First-principles data

compound; case; method; remark; lower bound on the uptake rate on W(110) relative to that on SiO2 at 350 °C, as log10; upper limit of log10 of the uptake rate on W(110) over that on SiO2 at 350 °C
clean W(110) compared with amorphous SiO2 with an OH density of 4.1 nm⁻²; "initial uptake of HfCl4 after the inhibitor 1,2,4-triazole (100 Pa; a full layer wherever it stays), precursor pressure at the surface 10 Pa"; transition-state theory on rev-vdW-DF2//r²SCAN+rVV10 (no better than guessing on published processes); "this method missed its lab check on sticking probabilities; first steps on ideal surfaces, not a film's selectivity; one patch of a glass that a learned potential made; the limits are for a further step that takes 1 s or no time; the slab has a lower form; this approach missed its lab check on selectivity; uptake on W(110) may be too high"; -2.1; 1.0